Q: What does PBEsol ΔSCF on r2SCAN+rVV10 geometries give for a B atom (in BH4; bonded to 4 H, and to Hf of the surface) of reacted B2H6 (split into BH2 (on Hf and O) and BH4 (on Hf)) on bare m-HfO2(001) surface (coverage 0.95 per nm²) (remark: its lab check passed, but had no case like this; the surface is metastable, as it has a lower form; other products may be lower)?
A: The core-level B 1s binding energy (from the vacuum level of the adsorbate-free surface, calibrated to one measured line) is 194.43 eV.